DFT-r2SCAN predicts that Y₄Zn₃Ga (R3̄m, rhombohedral) (+2.4% uniaxial strain along [1-100]) has a DOS within ~0.2 eV of EF of 0.765 states/eV per atom, a total energy per atom referenced to zero strain of 3.957 meV atom⁻¹ and an applied uniaxial stress (σ > 0 for tension) of 2.396 GPa. DFT-r2SCAN gives Fe2AgIn3 (P4/mmm) a DOS within ~0.2 eV of EF of 0.647 states/eV per atom, a spin polarisation near the Fermi level of -57.97 % and a maximum site-projected spin moment of 2.544 Bohr magnetons. r²SCAN+rVV10 gives Ti₂ZrSe₅Te (P3m1, trigonal) (+1.5% biaxial strain in the (0001) plane) (remark: doubtful: the average over energy may be far from the value at the Fermi level itself, and can even change the other way) a DOS within ~0.2 eV of EF of 0.214 states/eV per atom. r²SCAN+SOC predicts that Hf5TaAg2 (P-4m2) has a DOS within ~0.2 eV of EF of 0.873 states/eV per atom. DFT-PBEsol predicts that Hf3InP (Cmcm) (+2.4% uniaxial strain along [010]) has a DOS within ~0.2 eV of EF of 0.712 states/eV per atom, a total energy per atom referenced to zero strain of 2.540 meV atom⁻¹ and an applied uniaxial stress (σ > 0 for tension) of 1.818 GPa. WC predicts that PtAgCuAl (Pmmm) (-1.6% biaxial strain in the (001) plane) has a DOS within ~0.2 eV of EF of 0.357 states/eV per atom and a mean magnitude of the group velocity on the Fermi surface of 7.350 10⁵ m/s. DFT-HSE06 predicts that TlGeTe₃ (P2₁/m, monoclinic) has a DOS within ~0.2 eV of EF of 0.264 states/eV per atom. OFR2 predicts that ZrAu3 (Pmmn) (+3% biaxial strain in the (010) plane) has a DOS within ~0.2 eV of EF of 0.541 states/eV per atom. GAM predicts that Co₂Pd₆Ni (Fmmm, orthorhombic) has a DOS within ~0.2 eV of EF of 1.174 states/eV per atom, a spin polarisation near the Fermi level of -77.21 % and a maximum site-projected spin moment of 2.198 Bohr magnetons. DFT-PBEsol predicts that WTi₂Se₆ (P3̄1m, trigonal) has a DOS within ~0.2 eV of EF of 0.596 states/eV per atom, a spin polarisation near the Fermi level of -10.85 % and a maximum site-projected spin moment of 0.753 Bohr magnetons. mBEEF gives LaPdCuZn (R3m) (-1.5% biaxial strain in the (0001) plane, other dimensions held) a DOS within ~0.2 eV of EF of 0.561 states/eV per atom and a mean magnitude of the group velocity on the Fermi surface of 5.262 10⁵ m/s. vdW-DF gives nickel trialuminide (Pmmm, orthorhombic) (+0.8% biaxial strain in the (001) plane) a DOS within ~0.2 eV of EF of 0.440 states/eV per atom and a mean magnitude of the group velocity on the Fermi surface of 7.371 10⁵ m/s.